r2SCAN+rVV10 gives MgBe4Se2S3 (Cmc21) a net moment of 0.00 μB per atom.
r2SCAN meta-GGA predicts that Ca2Zr10Bi2N5 (I-4m2) has a net moment of 0.00 μB per atom.
r2SCAN meta-GGA predicts that Co3Ni (Pm-3m, cubic) has a net moment of 1.57 μB per atom.
r2SCAN+rVV10 gives Na18Mg18RhSnBi16 (P4mm, tetragonal) a net moment of 0.00 μB per atom.
r2SCANh predicts that In14Ga13Sb2P27 (R3, rhombohedral) has a net moment of 0.00 μB per atom.
r2SCAN meta-GGA predicts that BeSc2S4 (Pnma) has a net moment of 0.00 μB per atom.
r2SCAN meta-GGA predicts that Mg16Pt9 (F-43m) has a net moment of 0.00 μB per atom.
r2SCAN meta-GGA gives rutile TaO2 a net moment of 0.00 μB per atom.
r2SCAN meta-GGA gives TaFeGe (Pnma, orthorhombic) a net moment of 0.00 μB per atom.
r2SCAN+rVV10 predicts that C2O5F2 (P41212, tetragonal) has a net moment of 0.00 μB per atom.
r2SCAN+rVV10 predicts that In3BiTe (P21/m, monoclinic) has a net moment of 0.00 μB per atom.
HSE06 hybrid DFT predicts that Na2ZnSiO4 (Pc, monoclinic) has a net moment of 0.00 μB per atom.
HSE06+D3 predicts that Hg2ZnTe3 (Cc) has a net moment of 0.00 μB per atom.
r2SCAN+rVV10 predicts that Ge2AsTe3 (Immm, orthorhombic) has a net moment of 0.00 μB per atom.
r2SCAN+rVV10 gives Co8TaSe18 (R-3m, rhombohedral) a net moment of 0.00 μB per atom.
r2SCAN meta-GGA predicts that KNpO4 (Cmmm, orthorhombic) has a net moment of 0.00 μB per atom.
r2SCAN+U+rVV10 gives TiO2(B) (C2/m) a net moment of 0.00 μB per atom.
r2SCAN meta-GGA predicts that PbZr3O2 (P63/mmc, hexagonal) has a net moment of 0.00 μB per atom.
r2SCAN meta-GGA predicts that Y3Ni3Ir (R-3, rhombohedral) has a net moment of 0.00 μB per atom.
r2SCAN meta-GGA gives Ta3Ru8Sn5 (Cmmm) a net moment of 0.00 μB per atom.
r2SCAN meta-GGA gives MnN (P-4m2, tetragonal) (remark: the magnetic order is undecided) a net moment of 0.00 μB per atom.
r2SCAN meta-GGA predicts that Ca4Ga2As2S3 (R-3m, rhombohedral) has a net moment of 0.00 μB per atom.
r2SCAN meta-GGA predicts that Tl2SnO3 (Cmcm, orthorhombic) has a net moment of 0.00 μB per atom.
r2SCAN meta-GGA gives Sc15Zr21B4C36 (Cm) a net moment of 0.00 μB per atom.